Calculations on the (100) surface of Sr7In3N2 in Cmmm with r2SCAN yield a vacuum work function of 2.76 eV.

With r2SCAN, we obtain for PtSc6S4 in Cmcm a density of 4.79 g cm⁻³, an energy relative to competing phases of 8 meV/atom, an E_coh of 5.61 eV atom⁻¹ and a N(EF) of 0.45 per eV per atom.